Calculated properties

monoclinic TaBiSe4 in Cm, no. 8, under biaxial strain of +1% in the (100) plane; optB88-vdW; average DOS within approximately ±0.2 eV of the Fermi level: 0.348 states/eV per atom; energy difference ΔE with respect to the unstrained lattice: 1.744 meV atom⁻¹; average in-plane normal stress (+ tensile, − compressive): 0.973 GPa